Calculated properties

According to DFT-r2SCAN, CuFe2Se4 [Fd-3m] has a magnetization M of 0.0 μB per atom.

According to DFT-r2SCAN, Cs2Rb3OsO6 [C2/m] has a magnetization M of 0.1 μB per atom.

According to r2SCAN+U, Na$_2$YPuO$_6$ [#146] has a magnetization M of 0.0 μB per atom.

According to r2SCAN+U, BaCo(PO4)2 [R-3] has a magnetization M of 0.0 μB per atom.

According to DFT-r2SCAN, Zr$_3$Ti$_2$Bi$_3$ [#193] has a magnetization M of 0.2 μB per atom.

According to DFT-r2SCAN, KNpV$_2$O$_8$ [#12] has a magnetization M of 0.2 μB per atom.

At the DFT-r2SCAN level, MnNi$_7$As$_2$Te$_2$ [#139] shows a magnetization M of 0.4 μB per atom.

According to DFT-r2SCAN, CrNi$_9$Ge$_2$ [#123] has a magnetization M of 0.2 μB per atom.

According to DFT-r2SCAN, Ni$_6$GaGe [#123] has a magnetization M of 0.2 μB per atom.

According to r2SCAN+U, Ba$_2$GaMoO$_6$ [#139] has a magnetization M of 0.0 μB per atom.

According to r2SCAN+U, K$_2$Cu$_2$TeO$_6$ [#12] has a magnetization M of 0.0 μB per atom.

At the r2SCAN+U level, ZnCrRhO$_4$ [#74] shows a magnetization M of 0.0 μB per atom.